First-principles data

We ran rev-vdW-DF2 on the reaction O2* → 2 O* on Rh(111) precovered with 1.3 (Cp) per nm² (1.57 nm² cell) and found that its stretched O–O distance of the dissociating bond in the transition state is 1.66 Å, its modulus of the imaginary harmonic frequency of the transition structure on a rigid slab is 403 1/cm, its net charge on the adsorbate at the saddle point (Bader partitioning) is -0.96 e and its zero-point vibrational energy correction to the forward reaction barrier is -0.03 eV.

When O₃* → O₂* + O* on Ir(111) precovered with 9.7 O/nm² (1.03 nm² cell) is calculated with rev-vdW-DF2 (remark: the layer rearranges into a higher form than its reference, and a lower one may exist; the search may have missed a lower arrangement of the layer; the barrier may be too low, as DFT didn't follow the whole path), the stretched O–O distance of the dissociating bond in the transition state is 1.62 Å, the modulus of the imaginary harmonic frequency of the transition structure on a rigid slab is 164 1/cm, the net charge on the adsorbate at the saddle point (Bader partitioning) is -0.72 e and the zero-point vibrational energy correction to the forward reaction barrier is -0.01 eV.

We ran rev-vdW-DF2 on O₂* dissociation into 2 O* on the Al/Co-terminated CoAl(110) surface (remark: it probably has a faster way to split) and found that its stretched O–O distance of the dissociating bond in the transition state is 1.73 Å, its modulus of the imaginary harmonic frequency of the transition structure on a rigid slab is 263 1/cm, its net charge on the adsorbate at the saddle point (Bader partitioning) is -1.57 e and its zero-point vibrational energy correction to the forward reaction barrier is -0.03 eV.

We ran rev-vdW-DF2 on O₂_ad → 2 O_ad on Ni(111) (remark: it probably has a faster way to split) and found that its stretched O–O distance of the dissociating bond in the transition state is 1.51 Å, its modulus of the imaginary harmonic frequency of the transition structure on a rigid slab is 7 1/cm, its net charge on the adsorbate at the saddle point (Bader partitioning) is -0.93 e and its zero-point vibrational energy correction to the forward reaction barrier is -0.02 eV.